Calculated properties

[r2SCAN] Mg4In5Ga (P-1), (02-1) surface: work function = 3.84 eV
[r2SCAN+rVV10] tetragonal lanthanum vanadate (I4_1/amd): electrons' distance to the next band at their edge = 0.75 eV, holes' least distance to the next band, among the states near their edge = 0.00 eV, hole mass in the lightest direction = 1.90 mₑ, hole mass in the heaviest direction = 2.98 mₑ, distance from the holes' edge to the other spin's = 0.00 eV, holes' distance to the next band at their edge = 0.18 eV
[r2SCAN] Bi2Si2O7 (C2/m): magnetic moment = 0.00 μB per atom
[r2SCAN+rVV10] Cd2HgTe2Se (Cm): bulk modulus = 46 GPa